DFT results

| compound | system | theory | remark | ideal tensile strength (ITS, max. normal stress) [GPa] |
|---|---|---|---|---|
| Mn_Cu substitutional defect at the Σ5(310)[001] STGB in fcc Cu | manganese at an areal density of one atom per 0.20 nm² of interface, tensile loading normal to the interface at 0 K, no transverse strain allowed, 40-site bicrystal with a minimum width of 3.6 Å and interfaces 12 Å apart | DFT (r2SCAN) | not checked against measurements; usually a few % past an instability | 19.0 |